{"compound": "rhombohedral Nb₂HfC₂", "space_group": "R3̄m", "method": "r2SCAN", "formation energy per atom [eV per atom]": -0.78}
{"compound": "hexagonal InLaO₃", "space_group": "P6₃cm", "method": "r2SCAN", "formation energy per atom [eV per atom]": -2.77}
{"compound": "CdAl4As4S", "space_group": "R3m", "method": "r2SCAN", "formation energy per atom [eV per atom]": -0.68}
{"compound": "MgSb4Te7", "space_group": "P-3m1", "method": "HSE06+D3", "formation energy per atom [eV per atom]": -0.27}
{"compound": "hexagonal Pd₅K", "space_group": "P6/mmm", "method": "r2SCAN", "formation energy per atom [eV per atom]": 0.05}
{"compound": "orthorhombic SrSi₆N₈", "space_group": "Imm2", "method": "HSE06", "formation energy per atom [eV per atom]": -1.19}
{"compound": "trigonal SnK₂As₂S₆", "space_group": "P3̄", "method": "r²SCAN+rVV10", "formation energy per atom [eV per atom]": -0.74}
{"compound": "monoclinic AgCa₂O₃", "space_group": "C2/m", "method": "r2SCAN", "formation energy per atom [eV per atom]": -2.19}
{"compound": "monoclinic GaMgAgTe₃", "space_group": "Cc", "method": "r2SCAN", "formation energy per atom [eV per atom]": -0.56}
{"compound": "tetragonal CdLi₂GeTe₄", "space_group": "I4̄2m", "method": "r2SCAN", "formation energy per atom [eV per atom]": -0.61}
{"compound": "Na2MnSnS4", "space_group": "P2/m", "method": "r²SCAN+rVV10", "formation energy per atom [eV per atom]": -1.05}
{"compound": "orthorhombic PbTlPd", "space_group": "Fmmm", "method": "r2SCAN", "formation energy per atom [eV per atom]": -0.19}
{"compound": "orthorhombic Bi₃Rh₂Ca₃", "space_group": "Cmcm", "method": "r²SCAN+rVV10", "formation energy per atom [eV per atom]": -0.71}
{"compound": "tetragonal AlZn₂CuTe₄", "space_group": "I4̄", "method": "r2SCAN", "formation energy per atom [eV per atom]": -0.49}
{"compound": "trigonal Mg₂SrP₂", "space_group": "P3̄m1", "method": "r²SCAN+rVV10", "formation energy per atom [eV per atom]": -1.16}
{"compound": "orthorhombic InCd₁₁", "space_group": "Amm2", "method": "r2SCAN", "formation energy per atom [eV per atom]": 0.01}
{"compound": "orthorhombic Ge₂N₃H", "space_group": "Cmc2₁", "method": "r2SCAN", "formation energy per atom [eV per atom]": -0.21}
{"compound": "Hf7TiO16", "space_group": "P1", "method": "r²SCANh", "formation energy per atom [eV per atom]": -3.74}
{"compound": "Ba5Ga6O14", "space_group": "Cmc21", "method": "HSE06", "formation energy per atom [eV per atom]": -2.36}
{"compound": "orthorhombic Ni₂LaCa", "space_group": "Amm2", "method": "r2SCAN", "formation energy per atom [eV per atom]": -0.17}
{"compound": "Zn2InGaO5", "space_group": "P63/mmc", "method": "HSE06", "formation energy per atom [eV per atom]": -1.69}
{"compound": "chalcopyrite SnZnP₂", "space_group": "I4̄2d", "method": "r²SCAN+rVV10", "formation energy per atom [eV per atom]": -0.26, "measured": "formation enthalpy -0.224 eV/atom"}
{"compound": "La3CuCl3", "space_group": "I4132", "method": "r²SCAN+rVV10", "formation energy per atom [eV per atom]": -1.65}
{"compound": "hexagonal Re₃W", "space_group": "P6̄m2", "method": "r2SCAN", "formation energy per atom [eV per atom]": 0.16}
{"compound": "rhombohedral Pd₃Ge₄", "space_group": "R3̄m", "method": "r2SCAN", "formation energy per atom [eV per atom]": -0.23}
{"compound": "Sr2CaWO6", "space_group": "Pmmn", "method": "r²SCANh", "formation energy per atom [eV per atom]": -2.98}
{"compound": "LaIn3S6", "space_group": "P21/m", "method": "r²SCAN+rVV10", "formation energy per atom [eV per atom]": -1.20}
{"compound": "tetragonal Bi₂GaBa", "space_group": "I4/mmm", "method": "r²SCAN+rVV10", "formation energy per atom [eV per atom]": -0.56}
{"compound": "rhombohedral GeI₂", "space_group": "R3̄m", "method": "rev-vdW-DF2", "formation energy per atom [eV per atom]": -0.34, "measured": "GeI2 (P-3m1): formation enthalpy -92 kJ/mol (298 K)"}
{"compound": "stannite-type SnMnCu₂S₄", "method": "r2SCAN", "formation energy per atom [eV per atom]": -0.61}
{"compound": "LaAgOS", "space_group": "P4/nmm", "method": "r2SCAN", "formation energy per atom [eV per atom]": -2.23}
{"compound": "monoclinic MgTi₂O₁₀P₂", "space_group": "P2₁/c", "method": "r²SCAN0", "formation energy per atom [eV per atom]": -3.01}